Computed values

| Formula | Space group | Case | Functional | Average outward displacement of the defect's nearest neighbors [angstrom] | Largest host-atom relaxation distance [angstrom] |
|---|---|---|---|---|---|
| Au1 In3 Zr4 | P4/mmm | neutral missing In atom (v_{In}) (site 1 of 2), 32-site supercell | r2SCAN meta-GGA | -0.032 | 0.065 |
| Pd13Tl9 | P-3m1 | neutral Pd vacancy (site 4 of 4), 44-atom cell | r2SCAN meta-GGA | -0.046 | 0.257 |
| Ca4 Pd3 Rh1 | P4/mmm | neutral missing Ca atom (v_{Ca}), 32-site supercell | r2SCAN meta-GGA | 0.046 | 0.311 |
| yttrium(III) selenide | C2/m | neutral missing Y atom (v_{Y}) (site 1 of 3), 30-site supercell | r2SCAN meta-GGA | 0.019 | 0.094 |
| B4P3As | P3m1 | neutral B vacancy (site 3 of 4), 32-atom cell | r2SCAN meta-GGA | 0.017 | 0.040 |
| Ag1 Cl6 Na2 Sb1 | R3 | neutral missing Na atom (v_{Na}) (site 1 of 2), 40-site supercell | r2SCAN meta-GGA | 0.086 | 0.170 |
| In5N2PAs2 | Imm2 | neutral N vacancy, 30-atom cell | r2SCAN meta-GGA | -0.010 | 0.562 |
| Al1 Ni1 Ti2 | I4/mmm | neutral missing Ni atom (v_{Ni}), 32-site supercell | r2SCAN meta-GGA | -0.071 | 0.216 |